- IrCl₃ + F⁻ channel of DEA to gaseous IrFCl₃: r2SCAN-D4//ωB97X-D3(BJ) (remark: not checked against measurements) thermochemical threshold energy at 0 K 0.29 eV
- dissociative electron attachment to gas-phase SnH₂(PH₃) giving SnH(PH₃)⁻ (a weakly bound complex of fragments) + H: CCSD(T)//ωB97X-D3(BJ) (remark: not checked against measurements; a ground state's spin is unsure) thermochemical threshold energy at 0 K 1.87 eV
- gas-phase dissociative electron attachment e⁻ + NiCl2(NMe3) → NiCl2⁻ + NMe3: r2SCAN-D4//ωB97X-D3(BJ) (remark: not checked against measurements) thermochemical threshold energy at 0 K -1.27 eV
- gas-phase dissociative electron attachment e⁻ + Sn(iPr)(NMe2)2 → Sn(NMe2)2 + iPr⁻: B2GP-PLYP-D3(BJ)//ωB97X-D3(BJ) (remark: not checked against measurements) thermochemical threshold energy at 0 K 0.93 eV
- fragmentation of a free SeF molecule into Se⁺ + F⁻ by inelastic electron scattering: PBE0-D3(BJ)//ωB97X-D3(BJ) (remark: not checked against measurements) thermochemical threshold energy at 0 K 9.89 eV
- gas-phase ion-pair formation e⁻ + HNEtMe → NHEt⁺ (rearranged) + CH3⁻ + e⁻, parent molecule: ethylmethylamine: r2SCAN-D4//ωB97X-D3(BJ) (remark: not checked against measurements) thermochemical threshold energy at 0 K 8.64 eV
- gas-phase dissociative ionization e⁻ + GeH3(tBu) → GeH2(tBu) + H⁺ + 2 e⁻: B2GP-PLYP-D3(BJ)//ωB97X-D3(BJ) (remark: not checked against measurements) thermochemical threshold energy at 0 K 17.10 eV
- gas-phase dissociative ionization e⁻ + IrCp(PH3) → Ir(PH3) + Cp⁺ + 2 e⁻: B2GP-PLYP-D3(BJ)//ωB97X-D3(BJ) (remark: not checked against measurements) thermochemical threshold energy at 0 K 11.48 eV
- electron-attachment-induced fragmentation of vapor-phase GeH₂(SiH₃) into GeH(SiH₃)⁻ and neutral H: B2GP-PLYP-D3(BJ)//ωB97X-D3(BJ) (remark: not checked against measurements) thermochemical threshold energy at 0 K 1.00 eV
- gas-phase dissociative ionization e⁻ + Fe(CO)4(NCMe) → Fe(CO)4⁺ + MeCN + 2 e⁻, NCMe: acetonitrile: ωB97M-V//ωB97X-D3(BJ) (remark: not checked against measurements; far from the other functionals; the double hybrid and the other functionals disagree; a ground state's spin is unsure) thermochemical threshold energy at 0 K 7.81 eV
- the gas-phase dissociative electron attachment e⁻ + NbF5(OH2) → NbF4(OH2) + F⁻: ωB97M-V//ωB97X-D3(BJ) (remark: not checked against measurements) thermochemical threshold energy at 0 K 1.97 eV
- gas-phase EI fragmentation SiF₂(OH) + e⁻ → [SiF(OH)]⁺ + F + 2e⁻: ωB97M-V//ωB97X-D3(BJ) (remark: not checked against measurements) thermochemical threshold energy at 0 K 14.22 eV
- the gas-phase ion-pair formation e⁻ + SnH2(iPr) → SnH(iPr)⁺ + H⁻ + e⁻: r2SCAN-D4//ωB97X-D3(BJ) (remark: not checked against measurements) thermochemical threshold energy at 0 K 8.88 eV
- formation of the FeI⁺/I⁻ ion pair in electron collisions with free FeI₂ molecules: CCSD(T)//ωB97X-D3(BJ) (remark: not checked against measurements) thermochemical threshold energy at 0 K 8.09 eV
- gas-phase dissociative ionization e⁻ + HfF4(NMe3) → HfF3(NMe3)⁺ + F + 2 e⁻: ωB97M-V//ωB97X-D3(BJ) (remark: not checked against measurements) thermochemical threshold energy at 0 K 12.38 eV
- gas-phase ion-pair formation e⁻ + Mo(CO)2(PH3) → Mo(CO)(PH3)⁻ (rearranged) + CO⁺ + e⁻: r2SCAN-D4//ωB97X-D3(BJ) (remark: not checked against measurements) thermochemical threshold energy at 0 K 14.31 eV
- gas-phase dissociative ionization e⁻ + AlH2(nBu) → AlH2⁺ + nBu + 2 e⁻: ωB97M-V//ωB97X-D3(BJ) (remark: not checked against measurements) thermochemical threshold energy at 0 K 10.38 eV
- the gas-phase dissociative ionization e⁻ + CF3COF → CF3CO + F⁺ + 2 e⁻, parent molecule: trifluoroacetyl fluoride: r2SCAN-D4//ωB97X-D3(BJ) thermochemical threshold energy at 0 K 22.58 eV
- formation of the SiF(OH)⁺/F⁻ ion pair in electron collisions with free SiF₂(OH) molecules: CCSD(T)//ωB97X-D3(BJ) (remark: not checked against measurements) thermochemical threshold energy at 0 K 11.07 eV
- electron-induced ion-pair dissociation of gaseous Rh(C₂H₄)₂ into C₂H₄⁺ and Rh(C₂H₄)⁻: B2GP-PLYP-D3(BJ)//ωB97X-D3(BJ) (remark: not checked against measurements) thermochemical threshold energy at 0 K 11.54 eV
- gas-phase dissociative ionization e⁻ + FeCp(SiH3)(CO) → FeCp(SiH3)⁺ (rearranged) + CO + 2 e⁻: ωB97M-V//ωB97X-D3(BJ) (remark: not checked against measurements) thermochemical threshold energy at 0 K 7.99 eV
- gas-phase ion-pair formation e⁻ + Se(tBu)Cl → SeCl⁻ + tBu⁺ + e⁻: PBE0-D3(BJ)//ωB97X-D3(BJ) (remark: not checked against measurements) thermochemical threshold energy at 0 K 6.83 eV
- gas-phase dissociative ionization e⁻ + Ru(MeCp)H → RuH⁺ + MeCp + 2 e⁻: r2SCAN-D4//ωB97X-D3(BJ) (remark: not checked against measurements; a ground state's spin is unsure) thermochemical threshold energy at 0 K 11.98 eV
- Ru(CO) + I⁻ channel of DEA to gaseous RuI(CO): ωB97M-V//ωB97X-D3(BJ) (remark: not checked against measurements; a ground state's spin is unsure) thermochemical threshold energy at 0 K -0.54 eV
- dissociative electron ionisation of an isolated PO₂Br molecule giving neutral PO₂, Br⁺ and 2 outgoing electrons: CCSD(T)//ωB97X-D3(BJ) (remark: not checked against measurements) thermochemical threshold energy at 0 K 14.45 eV
- gas-phase reaction e + RhH(CO) → CO⁺ + RhH + 2e: B2GP-PLYP-D3(BJ)//ωB97X-D3(BJ) (remark: not checked against measurements) thermochemical threshold energy at 0 K 16.34 eV
- gas-phase EI fragmentation VO(OH)₂ + e⁻ → [V(OH)₂]⁺ + O + 2e⁻: ωB97M-V//ωB97X-D3(BJ) (remark: not checked against measurements; unsure, as CCSD(T) disagrees) thermochemical threshold energy at 0 K 13.32 eV
- the gas-phase dissociative ionization e⁻ + WF5(NCO) → WF4(NCO)⁺ + F + 2 e⁻: PBE0-D3(BJ)//ωB97X-D3(BJ) (remark: not checked against measurements) thermochemical threshold energy at 0 K 13.10 eV
- dissociative electron ionisation of an isolated SeBr₃ molecule giving neutral SeBr₂, Br⁺ and 2 outgoing electrons: r2SCAN-D4//ωB97X-D3(BJ) (remark: not checked against measurements) thermochemical threshold energy at 0 K 12.94 eV
- the gas-phase dissociative ionization e⁻ + GeCl(NH2) → GeCl + NH2⁺ + 2 e⁻: B2GP-PLYP-D3(BJ)//ωB97X-D3(BJ) (remark: not checked against measurements) thermochemical threshold energy at 0 K 14.84 eV
- formation of the Ru(CO)₂⁺/I⁻ ion pair in electron collisions with free RuI(CO)₂ molecules: PBE0-D3(BJ)//ωB97X-D3(BJ) (remark: not checked against measurements) thermochemical threshold energy at 0 K 7.40 eV
- the gas-phase dissociative electron attachment e⁻ + GeH3(SiMe3) → GeH2(SiMe3) + H⁻: r2SCAN-D4//ωB97X-D3(BJ) (remark: not checked against measurements) thermochemical threshold energy at 0 K 2.65 eV